## SmAgZnP2 (space group #10)
DFT-HSE06 results
remark: 4f moments left out
magnetic moment: 0.00 μB per atom

## monoclinic ferric arsenate (space group #14)
DFT-HSE06 results
magnetic moment: 0.00 μB per atom

## Cd3BeS4 (space group #215)
r²SCAN+rVV10 results
magnetic moment: 0.00 μB per atom

## Li3Sc5S8 (space group #166)
DFT-r2SCAN results
magnetic moment: 0.00 μB per atom

## Mn3Fe3Ge2 (space group #187)
DFT-r2SCAN results
magnetic moment: 1.33 μB per atom

## Ho3Fe2Ni7 (space group #166)
DFT-r2SCAN results
remark: 4f moments left out; the magnetic order is undecided
magnetic moment: 0.00 μB per atom

## HfPdAu2 (space group Pmmn)
DFT-r2SCAN results
magnetic moment: 0.00 μB per atom

## Co7Al (space group Fm-3m)
DFT-r2SCAN results
magnetic moment: 1.46 μB per atom

## CaNi4O8 (space group #166)
r²SCAN+U+rVV10 results
magnetic moment: 0.00 μB per atom

## Hf5TaN6 (space group #12)
DFT-r2SCAN results
magnetic moment: 0.00 μB per atom

## Nb2S (space group #12)
DFT-r2SCAN results
magnetic moment: 0.00 μB per atom

## ScGeTe3 (space group #148)
r²SCANh results
magnetic moment: 0.00 μB per atom

## Tb4Pt3Zn (space group Pmm2)
DFT-r2SCAN results
remark: 4f moments left out
magnetic moment: 0.00 μB per atom

## VIn3Al8Sb12 (space group #1)
r²SCAN+rVV10 results
magnetic moment: 0.00 μB per atom

## Sc3Mg4Al (space group #99)
DFT-PBEsol results
magnetic moment: 0.00 μB per atom

## Zr4Ni2N (space group Fd-3m)
DFT-r2SCAN results
magnetic moment: 0.00 μB per atom

## AgZn2GaS4 (space group #82)
DFT-r2SCAN results
magnetic moment: 0.00 μB per atom

## Ca2SnO4 (space group Pbam)
DFT-HSE06 results
magnetic moment: 0.00 μB per atom

## In2Ta3Se6 (space group #187)
r²SCAN+rVV10 results
magnetic moment: 0.00 μB per atom

## Sc3Ni2In4 (space group #174)
DFT-r2SCAN results
magnetic moment: 0.00 μB per atom

## LiNi3O4 (space group #12)
r²SCAN+U+rVV10 results
magnetic moment: 0.12 μB per atom

## BaIn2O4 (space group #62)
DFT-r2SCAN results
magnetic moment: 0.00 μB per atom

## perovskite cadmium metastannate
DFT-r2SCAN results
magnetic moment: 0.00 μB per atom

## K2Gd2Sb2Se9 (space group #12)
r²SCAN+rVV10 results
magnetic moment: 0.00 μB per atom

## Rb8Ta6O19 (space group #87)
DFT-r2SCAN results
magnetic moment: 0.00 μB per atom

## Sc5SiSe4 (space group #87)
DFT-r2SCAN results
magnetic moment: 0.00 μB per atom

## MgPd2Cu (space group I4/mmm)
DFT-r2SCAN results
magnetic moment: 0.00 μB per atom

## Mn10Ge3Si3 (space group #189)
DFT-r2SCAN results
magnetic moment: 1.82 μB per atom

## LiV8O14 (space group #6)
DFT-r2SCAN results
remark: the magnetic order is undecided
magnetic moment: 0.09 μB per atom

## Ca2YBiO6 (space group #14)
DFT-r2SCAN results
magnetic moment: 0.00 μB per atom

## La2MgSnO6 (space group #148)
DFT-HSE06 results
magnetic moment: 0.00 μB per atom

## Ca4NF5 (space group #71)
r²SCAN+rVV10 results
magnetic moment: 0.00 μB per atom